DFT results

Crystal	Method	Shortest bond from adsorbate C to surface Si [Å]	Shortest bond from adsorbate C to surface Co [Å]	Shortest bond from adsorbate N to surface Co [Å]	C-H bond length within the adsorbate [Å]	Longest C-N bond length within the adsorbate [Å]	N-H bond length within the adsorbate [Å]
adsorbed CH3NHCH on Co/Si-terminated CoSi2(110)	rev-vdW-DF2	1.87	2.00	2.06	1.10	1.47	1.03